Calculated properties

InGaZnO$_{4}$ in a low-density amorphous state at 5.53 g/cm³, O atom (neighbours In at 2.05 Å (which has 5 O), In at 2.05 Å (4 O), In at 2.19 Å (6 O); 3.08 Å from the defect) at an O vacancy with one H 2.4 Å away (charge 0; as H on metal; the missing O was bonded to 2 In and 1 Zn; the metals nearest to the vacant site are In at 1.9 Å, In at 2.3 Å, Zn at 2.4 Å, In at 3.2 Å and Zn at 3.3 Å) / LAK on r²SCAN geometries (remark: a learned potential made the glass; this form is never the stable one in HSE06) / l = 0 component of the spin population in the atom's PAW augmentation sphere 0.004 electrons / on-site p spin magnetisation within the PAW radius 0.084 electrons